{"formula": "short-circuited capacitor of tetragonal P4mm PbTiO₃(001) with Ni-terminated NiAl(001) electrodes", "case": "16 cation planes thick, TiO₂ bottom and PbO top terminations, NiAl electrodes in the CsCl structure coherently strained to the film, atomically sharp monodomain model, downward polarization (away from the top interface)", "xc": "r²SCAN+rVV10", "remark": "not checked against measurements; carriers spilled into the film in r2SCAN+rVV10, so barriers and fields reflect a pinned band edge, not the interface", "internal electric field along the film normal (positive along the polarization) [MV/cm]": -4.5}
{"formula": "wurtzite AlN(0001) sandwiched between short-circuited Ru(0001) electrodes", "case": "8 cation planes thick, hcp Ru strained to fit the film, abrupt single-domain model, with 1 N added for each outermost cation at its top interface, polarized toward the top interface", "xc": "PBEsol on r²SCAN+rVV10 geometries", "remark": "not checked against measurements", "internal electric field along the film normal (positive along the polarization) [MV/cm]": 0.6}
{"formula": "a shorted capacitor of polar (Pca21) Hf0.5Zr0.5O2 (001) between Mo(110) electrodes", "case": "8 cation planes thick, ordered alloy, bcc Mo strained to fit the film, abrupt single-domain model, polarization counted from cubic fluorite, with Nb in place of the metal of the electrode's first plane at its top interface, polarized toward the top interface", "xc": "RPBE on r²SCAN+rVV10 geometries", "remark": "not checked against measurements", "internal electric field along the film normal (positive along the polarization) [MV/cm]": -1.9}
{"formula": "a shorted capacitor of polar (Pca21) Hf0.5Zr0.5O2 (001) on Ti-ended TiN(111) and under Ta-ended TaN(111)", "case": "8 cation planes thick, ordered alloy, rock-salt TiN and rock-salt TaN strained to fit the film, abrupt single-domain model, polarization counted from cubic fluorite, polarized toward the top interface", "xc": "LDA on r²SCAN+rVV10 geometries", "remark": "not checked against measurements", "internal electric field along the film normal (positive along the polarization) [MV/cm]": 4.1}
{"formula": "MFM capacitor at 0 V (ferroelectric: Pca21 Hf₀.₅Zr₀.₅O₂ (111), both electrodes: Pt (111))", "case": "6 cation planes thick, ordered alloy, fcc Pt strained to fit the film, abrupt single-domain model, polarization counted from cubic fluorite, with 1/2 O added for each outermost cation at its top interface, polarized toward the top interface", "xc": "RPBE on r²SCAN+rVV10 geometries", "remark": "not checked against measurements; an electrode reconstructed; the film became distorted at an interface", "internal electric field along the film normal (positive along the polarization) [MV/cm]": 5.9}
{"formula": "ferroelectric o-phase (Pca21) HfO₂ (001) layer between two grounded N-terminated WN (0001) contacts", "case": "thickness 8 cation planes, NiAs-structured WN strained in plane to the ferroelectric, atomically sharp interfaces, monodomain, polarization with respect to the cubic fluorite phase", "xc": "LDA on r²SCAN+rVV10 geometries", "remark": "not checked against measurements; the electrode is strained by up to 6.7%; an electrode reconstructed", "internal electric field along the film normal (positive along the polarization) [MV/cm]": 17.2}
{"formula": "short-circuited VN(001)/KNbO₃(001)/VN(001) heterostructure with KNbO₃ in the tetragonal P4mm phase", "case": "16 cation planes thick, ending in NbO2 below and KO above, rock-salt VN strained to fit the film, started as one domain, polarized toward the top interface, polarity named as it started", "xc": "r²SCAN+rVV10", "remark": "not checked against measurements; the film split into two opposed domains, so its polarization and field are only means; carriers spilled into the film in r2SCAN+rVV10, so barriers and fields reflect a pinned band edge, not the interface; rough, as the potential in the film isn't linear", "internal electric field along the film normal (positive along the polarization) [MV/cm]": -1.2}
{"formula": "a shorted capacitor of polar (Pca21) Hf0.5Zr0.5O2 (001) on Ti-ended TiN(111) and under W(110)", "case": "8 cation planes thick, ordered alloy, rock-salt TiN and bcc W strained to fit the film, abrupt single-domain model, polarization counted from cubic fluorite, polarized toward the top interface", "xc": "RPBE on r²SCAN+rVV10 geometries", "remark": "not checked against measurements", "internal electric field along the film normal (positive along the polarization) [MV/cm]": 5.2}
{"formula": "shorted metal-ferroelectric-metal structure of Pca2_1 ZrO₂(001) with Mo(110) as top and bottom electrodes", "case": "8 cation planes thick, bcc Mo strained to fit the film, abrupt single-domain model, polarization counted from cubic fluorite, with 1/2 F added for each outermost cation at its top interface, polarized away from the top interface", "xc": "RPBE on r²SCAN+rVV10 geometries", "remark": "not checked against measurements", "internal electric field along the film normal (positive along the polarization) [MV/cm]": -0.1}
{"formula": "shorted capacitor of tetragonal (P4mm) PbZr0.5Ti0.5O3 (001) between Ru(0001) electrodes", "case": "11 cation planes thick, ending in (Zr,Ti)O2, ordered alloy, hcp Ru strained to fit the film, abrupt single-domain model", "xc": "r²SCAN+rVV10", "remark": "not checked against measurements", "internal electric field along the film normal (positive along the polarization) [MV/cm]": -1.4}
{"formula": "wurtzite ZnO(0001) thin film sandwiched between NiAl(110) electrodes under short-circuit conditions", "case": "film thickness 8 cation planes, CsCl-structured NiAl strained in-plane to match the film, atomically sharp interfaces, single-domain state", "xc": "r²SCAN+rVV10", "remark": "not checked against measurements; carriers spilled into the film in r2SCAN+rVV10, so barriers and fields reflect a pinned band edge, not the interface", "internal electric field along the film normal (positive along the polarization) [MV/cm]": 6.0}
{"formula": "(001)-oriented polar orthorhombic Hf₀.₅Zr₀.₅O₂ film (space group Pca2_1) between two short-circuited RuAl(110) electrodes", "case": "8 cation layers, ordered alloy, CsCl-structure RuAl lattice-matched to the film, abrupt monodomain, P measured from cubic fluorite, top interface with an extra 1/2 O per outermost cation, polarization directed toward the top interface", "xc": "PBEsol on r²SCAN+rVV10 geometries", "remark": "not checked against measurements", "internal electric field along the film normal (positive along the polarization) [MV/cm]": 0.4}
{"formula": "wurtzite AlN(0001) capacitor with short-circuited Pt(111) electrodes", "case": "8 cation planes thick, fcc Pt strained to fit the film, abrupt single-domain model, with 1 N added for each outermost cation at its top interface, polarized toward the top interface", "xc": "RPBE on r²SCAN+rVV10 geometries", "remark": "not checked against measurements; an electrode reconstructed", "internal electric field along the film normal (positive along the polarization) [MV/cm]": -6.2}
{"formula": "polar o-phase (Pca21) Hf₀.₅Zr₀.₅O₂ (001) layer between two grounded Si-terminated CoSi₂ (001) contacts", "case": "8 cation planes thick, ordered alloy, fluorite-type CoSi2 strained to fit the film, abrupt single-domain model, polarization counted from cubic fluorite, with 1/2 O removed and 1/2 F added for each outermost cation at its top interface, polarized toward the top interface", "xc": "r²SCAN+rVV10", "remark": "not checked against measurements; the electrode is strained by up to 5.1%", "internal electric field along the film normal (positive along the polarization) [MV/cm]": 1.4}
{"formula": "ferroelectric o-phase (Pca21) HfO₂ (001) layer between two grounded Ti-terminated TiN (111) contacts", "case": "8 cation planes thick, rock-salt TiN strained to fit the film, abrupt single-domain model, polarization counted from cubic fluorite, with 1/2 O added for each outermost cation at its top interface, polarized toward the top interface", "xc": "TASK on r²SCAN+rVV10 geometries", "remark": "not checked against measurements", "internal electric field along the film normal (positive along the polarization) [MV/cm]": -1.8}
{"formula": "shorted metal-ferroelectric-metal structure of Pca2_1 Hf₀.₅Zr₀.₅O₂(001) with W(110) as top and bottom electrodes", "case": "thickness 8 cation layers, ordered alloy, bcc-W strained to the film's in-plane lattice, single domain, abrupt interfaces, cubic fluorite as the polarization reference, top interface enriched by 1/2 F per outermost cation, polarization pointing down", "xc": "LDA on r²SCAN+rVV10 geometries", "remark": "not checked against measurements", "internal electric field along the film normal (positive along the polarization) [MV/cm]": 3.4}
{"formula": "shorted capacitor of tetragonal (P4mm) BaTiO₃ (001) on SrO-ended SrRuO₃(001) and under SrO-ended SrMoO₃(001)", "case": "17 cation planes thick, ending in TiO2, cubic perovskite SrRuO3 and cubic perovskite SrMoO3 strained to fit the film, abrupt single-domain model, polarized away from the top interface", "xc": "RPBE on r²SCAN+rVV10 geometries", "remark": "not checked against measurements; sensitive to the k-mesh; sensitive to spin; a band edge is near the Fermi level in r2SCAN+rVV10, so carriers may spill into the film", "internal electric field along the film normal (positive along the polarization) [MV/cm]": -0.8}
{"formula": "MFM capacitor at 0 V (ferroelectric: Pca21 Hf₀.₅Zr₀.₅O₂ (111), both electrodes: Rh (111))", "case": "6 cation planes thick, ordered alloy, fcc Rh strained to fit the film, abrupt single-domain model, polarization counted from cubic fluorite, with 1/2 O removed for each outermost cation at its top interface, polarized away from the top interface", "xc": "TASK on r²SCAN+rVV10 geometries", "remark": "not checked against measurements", "internal electric field along the film normal (positive along the polarization) [MV/cm]": 2.7}
{"formula": "wurtzite ZnO(0001) capacitor with short-circuited Mo(110) electrodes", "case": "8 cation monolayers thick, bcc molybdenum strained to fit the film, single domain", "xc": "r²SCAN+rVV10", "remark": "not checked against measurements; an interface reacted; carriers spilled into the film in r2SCAN+rVV10, so barriers and fields reflect a pinned band edge, not the interface", "internal electric field along the film normal (positive along the polarization) [MV/cm]": 0.6}
{"formula": "shorted metal-ferroelectric-metal structure of Pca2_1 HfO₂(111) with Ru(0001) as top and bottom electrodes", "case": "6 cation planes thick, hcp Ru strained to fit the film, abrupt single-domain model, polarization counted from cubic fluorite, with 1 O removed for each outermost cation at its top interface, polarized away from the top interface", "xc": "PBEsol on r²SCAN+rVV10 geometries", "remark": "not checked against measurements", "internal electric field along the film normal (positive along the polarization) [MV/cm]": 2.6}